First-principles data

A neutral H interstitial in antifluorite Li2S (Fm-3m) (48-atom cell, S-rich) was studied in PET-OMat-S (machine-learned potential), where its formation enthalpy equals 1.91 eV. Within TPSS, a neutral Sb-on-In antisite (site 1 of 3) in In3Al3P5Sb (Cm) (36-atom cell, from the pure elements) (remark: doubtful: it includes the strain energy of another functional's geometry) is found to have a formation enthalpy of 1.68 eV. Within MS2, a neutral vacancy on the Ge sublattice (site 1 of 5) in ordered Sn<sub>0.1</sub>Ge<sub>0.9</sub> (No. 119) (30-site supercell, μ_Ge at the Ge-rich limit) (remark: doubtful: it includes the strain energy of another functional's geometry) is found to have a formation enthalpy of 2.79 eV. Within DFT-PBEsol, neutral antisite Ni on the Cu sublattice in CuLaNiY (No. 38) (24-atom supercell, referenced to the pure elements) is found to have a formation enthalpy of -0.35 eV. A neutral Ga vacancy (next to 2 Ca, 8 Ga and 2 Ni) in CaNiGa4 (Pmma) (24-atom cell, from the pure elements) was studied in PET-OMat-S (machine-learned potential), where its formation enthalpy equals 0.45 eV. Within DFT-r2SCAN, a neutral Cd vacancy (site 1 of 7) in Cd7HgSe7Te (Cm) (32-atom cell, from the pure elements) is found to have a formation enthalpy of 3.30 eV. Within DFT-r2SCAN, neutral antisite Mo on the Ru sublattice (8-fold site) in AlCuMo<sub>2</sub>Ru<sub>4</sub> (No. 166) (32-atom supercell, referenced to the pure elements) is found to have a formation enthalpy of 0.79 eV. A neutral vacancy on the Sn sublattice in Ba<sub>5</sub>BiSn<sub>2</sub> (No. 140) (32-atom supercell, referenced to the pure elements) was studied in DFT-r2SCAN, where its formation enthalpy equals 2.55 eV. Neutral antisite Rh on the Co sublattice (next to 8 Co and 4 Ni) in Co<sub>2</sub>NiRh (No. 99) (32-atom supercell, referenced to the pure elements) was studied in DFT-PBEsol, where its formation enthalpy equals 0.14 eV. Within TM, neutral antisite Sb on the Ga sublattice (site 4 of 7) in Ga<sub>7</sub>P<sub>6</sub>Sb (No. 160) (42-atom supercell, referenced to the pure elements) (remark: doubtful: it includes the strain energy of another functional's geometry) is found to have a formation enthalpy of 2.75 eV. Within DFT-PBEsol, neutral antisite S on the Te sublattice (site 1 of 2) in Ag<sub>2</sub>Ga<sub>2</sub>STe<sub>3</sub> (No. 5) (32-atom supercell, referenced to the pure elements) is found to have a formation enthalpy of -0.30 eV. Within DFT-PBEsol, neutral antisite Ir on the Y sublattice in IrSiY (No. 62) (24-atom supercell, referenced to the pure elements) is found to have a formation enthalpy of 2.15 eV.